crystal; space group; case; functional; remark; result
Hf4 S2 Se8 Zr1; P3m1; neutral interstitial Zr (Zr_i), 45-atom host supercell; RS-DDH; doubtful: the moment doesn't fit the electron count, so bands are partly filled on this k-mesh; "net spin moment of the cell 1 μB; largest spin moment on one atom 0.196 μB"
SnTiNb2S8; -; neutral S vacancy (site 6 of 8) in a sheet, 36-atom cell; PBEsol; -; work function 5.57 eV
WC-type ruthenium monoboride; -; W replacing Ru (WRu), on 1 of 18 sublattice sites; HSE06; -; substitution energy 1.35 eV
Ba3Ga2; -; (110) film, about 12 Å thick, with Ca for the outermost Ba; r²SCAN; -; density of states within about 0.2 eV of the Fermi level 0.754 states/eV per atom
N4 Nb3 Zr1; P-6m2; neutral antisite Zr on the Nb sublattice (ZrNb) (site 1 of 2), 32-atom host supercell; TASK; -; density of states within about 0.4 eV of the Fermi level 0.242 states/eV per atom
Li2CaAg2As2; R-3m; (10-11) surface, 11.2 Å film; PBEsol; -; ionization energy 3.53 eV
GaAl5P6; R3; neutral Ga vacancy, 48-atom cell; LDA; doubtful: the moment doesn't fit the electron count, so bands are partly filled on this k-mesh; "net spin moment of the cell 2.579 μB; largest spin moment on one atom 0.539 μB"
Mo1 N2 Na4 S2; P-1; -; HSE06; -; calculated band gap 3.10 eV